Calculated properties

## Pb4As3 in R-3m
the Boltzmann equation for a metal (on r²SCAN's electron-phonon coupling, with PBEsol's spin-orbit correction) results
conduction-electron mean free path at room temperature calculated with r2SCAN plus any correction for spin-orbit interaction: 5.2 nm
phonon-limited electrical resistivity at room temperature: 50.81 μΩ-cm
r2SCAN resistivity of a square wire of width 8 nm at room temperature, including any spin-orbit correction: 63.3 μΩ-cm
electron Drude lifetime τD at room temperature from r2SCAN, with spin–orbit correction if any: 6.9 fs
r2SCAN electrical resistivity anisotropy ratio (max/min, including any SOC correction): 2.11
minimum over directions of the phonon-limited resistivity ρ at room temperature (r2SCAN, with SOC correction if any): 41.90 μΩ-cm

## Y3As2Te in P-3m1
the Boltzmann equation for a metal (on r²SCAN's electron-phonon coupling, with PBEsol's spin-orbit correction) results
conduction-electron mean free path at room temperature calculated with r2SCAN plus any correction for spin-orbit interaction: 15.1 nm
r2SCAN electron-phonon resistivity at room temperature, SOC-corrected where applicable: 20.23 μΩ-cm
r2SCAN resistivity of a square wire of width 8 nm at room temperature, including any spin-orbit correction: 42.2 μΩ-cm
electron Drude lifetime τD at room temperature from r2SCAN, with spin–orbit correction if any: 20.8 fs
r2SCAN electrical resistivity anisotropy ratio (max/min, including any SOC correction): 2.98
minimum over directions of the phonon-limited resistivity ρ at room temperature (r2SCAN, with SOC correction if any): 15.75 μΩ-cm

## orthorhombic SrCa2Ga2Si2 in Immm, no. 71
phonons alone in r²SCAN, at 300 K results
conduction-electron mean free path at room temperature calculated with r2SCAN plus any correction for spin-orbit interaction: 8.6 nm
r2SCAN electron-phonon resistivity at room temperature, SOC-corrected where applicable: 45.59 μΩ-cm

## rhombohedral Hf6O in R-3, no. 148
the Boltzmann equation for a metal (on r²SCAN's electron-phonon coupling, with PBEsol's spin-orbit correction) results
conduction-electron mean free path at room temperature calculated with r2SCAN plus any correction for spin-orbit interaction: 7.6 nm
r2SCAN electron-phonon resistivity at room temperature, SOC-corrected where applicable: 61.81 μΩ-cm
r2SCAN resistivity of a square wire of width 8 nm at room temperature, including any spin-orbit correction: 77.2 μΩ-cm
electron Drude lifetime τD at room temperature from r2SCAN, with spin–orbit correction if any: 19.3 fs
r2SCAN electrical resistivity anisotropy ratio (max/min, including any SOC correction): 1.61
minimum over directions of the phonon-limited resistivity ρ at room temperature (r2SCAN, with SOC correction if any): 46.27 μΩ-cm